Calculated properties

phonons alone in r2SCAN, at 300 K gives tetragonal TiSiS (No. 129) (spin-orbit: if heavy) a resistivity due to phonon scattering at 300 K, calculated with the r2SCAN functional and any correction for spin-orbit interaction of 28.84 μΩ cm and an electron mean free path λ at 300 K (r2SCAN, with any SOC correction) of 13.2 nm.
phonons alone in r2SCAN, at 300 K gives hexagonal nickel germanide (No. 194) (spin-orbit: if heavy) a resistivity due to phonon scattering at 300 K, calculated with the r2SCAN functional and any correction for spin-orbit interaction of 16.66 μΩ cm and an electron mean free path λ at 300 K (r2SCAN, with any SOC correction) of 5.3 nm.
phonons alone in r2SCAN, at 300 K gives cubic BaMgZn<sub>12</sub> (No. 226) (spin-orbit: if heavy) a resistivity due to phonon scattering at 300 K, calculated with the r2SCAN functional and any correction for spin-orbit interaction of 24.09 μΩ cm and an electron mean free path λ at 300 K (r2SCAN, with any SOC correction) of 13.2 nm.
phonons alone in r2SCAN, at 300 K predicts that orthorhombic ordered NiIn<sub>0.5</sub>Ga<sub>0.5</sub> (No. 25) (spin-orbit: if heavy) has a resistivity due to phonon scattering at 300 K, calculated with the r2SCAN functional and any correction for spin-orbit interaction of 7.90 μΩ cm and an electron mean free path λ at 300 K (r2SCAN, with any SOC correction) of 18.8 nm.
phonons alone in r2SCAN, at 300 K gives hexagonal Y<sub>3</sub>InN<sub>2</sub> (No. 194) (spin-orbit: if heavy) a resistivity due to phonon scattering at 300 K, calculated with the r2SCAN functional and any correction for spin-orbit interaction of 33.24 μΩ cm and an electron mean free path λ at 300 K (r2SCAN, with any SOC correction) of 6.6 nm.
the Boltzmann equation for a metal (on r2SCAN's electron-phonon coupling, with PBEsol's spin-orbit correction) gives cubic OsIrAl<sub>2</sub> (No. 225) (spin-orbit: if heavy) a resistivity due to phonon scattering at 300 K, calculated with the r2SCAN functional and any correction for spin-orbit interaction of 7.54 μΩ cm, a r2SCAN electron-phonon resistivity at 300 K in the lowest-resistivity direction, including any SOC correction of 7.54 μΩ cm, a r2SCAN electrical resistivity anisotropy ratio (max/min, including any SOC correction) of 1.00, an electron mean free path λ at 300 K (r2SCAN, with any SOC correction) of 15.0 nm, a Drude momentum relaxation time of electrons at 300 K in r2SCAN, with any spin-orbit coupling correction included of 16.4 fs and a 300 K resistivity of 8-nm-wide square nanowires from r2SCAN, corrected for spin-orbit interaction where applicable of 18.2 μΩ cm.
the Boltzmann equation for a metal (on r2SCAN's electron-phonon coupling, with PBEsol's spin-orbit correction) predicts that hexagonal Hf<sub>2</sub>CdN (No. 194) (spin-orbit: if heavy) has a resistivity due to phonon scattering at 300 K, calculated with the r2SCAN functional and any correction for spin-orbit interaction of 24.84 μΩ cm, an intrinsic (phonon-limited) resistivity along the easy transport direction at 300 K of 20.64 μΩ cm, a resistivity anisotropy ρ<sub>max</sub>/ρ<sub>min</sub> of 2.03, an electron mean free path λ at 300 K (r2SCAN, with any SOC correction) of 7.6 nm, a Drude momentum relaxation time of electrons at 300 K in r2SCAN, with any spin-orbit coupling correction included of 12.4 fs and a 300 K resistivity of 8-nm-wide square nanowires from r2SCAN, corrected for spin-orbit interaction where applicable of 35.0 μΩ cm.
the Boltzmann equation for a metal (on r2SCAN's electron-phonon coupling, with PBEsol's spin-orbit correction) gives tetragonal Ta<sub>3</sub>Re (No. 123) (spin-orbit: if heavy) a resistivity due to phonon scattering at 300 K, calculated with the r2SCAN functional and any correction for spin-orbit interaction of 8.24 μΩ cm, a r2SCAN electron-phonon resistivity at 300 K in the lowest-resistivity direction, including any SOC correction of 7.63 μΩ cm, a r2SCAN electrical resistivity anisotropy ratio (max/min, including any SOC correction) of 1.28, an electron mean free path λ at 300 K (r2SCAN, with any SOC correction) of 10.8 nm, a Drude momentum relaxation time of electrons at 300 K in r2SCAN, with any spin-orbit coupling correction included of 13.5 fs and a 300 K resistivity of 8-nm-wide square nanowires from r2SCAN, corrected for spin-orbit interaction where applicable of 18.0 μΩ cm.
phonons alone in r2SCAN, at 300 K gives orthorhombic Ti<sub>2</sub>NiAl<sub>4</sub>Si (No. 47) (spin-orbit: if heavy) a resistivity due to phonon scattering at 300 K, calculated with the r2SCAN functional and any correction for spin-orbit interaction of 17.75 μΩ cm and an electron mean free path λ at 300 K (r2SCAN, with any SOC correction) of 9.8 nm.
the Boltzmann equation for a metal (on r2SCAN's electron-phonon coupling, with PBEsol's spin-orbit correction) gives orthorhombic TaWPS (No. 25) (spin-orbit: if heavy) a resistivity due to phonon scattering at 300 K, calculated with the r2SCAN functional and any correction for spin-orbit interaction of 24.41 μΩ cm, a r2SCAN electron-phonon resistivity at 300 K in the lowest-resistivity direction, including any SOC correction of 18.30 μΩ cm, a r2SCAN electrical resistivity anisotropy ratio (max/min, including any SOC correction) of 1.86, an electron mean free path λ at 300 K (r2SCAN, with any SOC correction) of 4.9 nm, a Drude momentum relaxation time of electrons at 300 K in r2SCAN, with any spin-orbit coupling correction included of 7.7 fs and a ρ(300 K) for 8 nm × 8 nm wire of 27.1 μΩ cm.
the Boltzmann equation for a metal (on r2SCAN's electron-phonon coupling, with PBEsol's spin-orbit correction) gives hexagonal AcInGa (No. 186) (spin-orbit: if heavy) a resistivity due to phonon scattering at 300 K, calculated with the r2SCAN functional and any correction for spin-orbit interaction of 85.03 μΩ cm, a r2SCAN electron-phonon resistivity at 300 K in the lowest-resistivity direction, including any SOC correction of 72.33 μΩ cm, a r2SCAN electrical resistivity anisotropy ratio (max/min, including any SOC correction) of 1.29, an electron mean free path λ at 300 K (r2SCAN, with any SOC correction) of 3.0 nm, an electron mean free time in the Drude model at 300 K of 5.7 fs and a 300 K resistivity of 8-nm-wide square nanowires from r2SCAN, corrected for spin-orbit interaction where applicable of 90.0 μΩ cm.
the Boltzmann equation for a metal (on r2SCAN's electron-phonon coupling, with PBEsol's spin-orbit correction) gives rhombohedral ThB<sub>2</sub>C (No. 166) (spin-orbit: if heavy) a resistivity due to phonon scattering at 300 K, calculated with the r2SCAN functional and any correction for spin-orbit interaction of 16.63 μΩ cm, a r2SCAN electron-phonon resistivity at 300 K in the lowest-resistivity direction, including any SOC correction of 14.75 μΩ cm, a r2SCAN electrical resistivity anisotropy ratio (max/min, including any SOC correction) of 1.51, an electron mean free path λ at 300 K (r2SCAN, with any SOC correction) of 14.2 nm, an electron mean free time in the Drude model at 300 K of 19.0 fs and a 300 K resistivity of 8-nm-wide square nanowires from r2SCAN, corrected for spin-orbit interaction where applicable of 39.4 μΩ cm.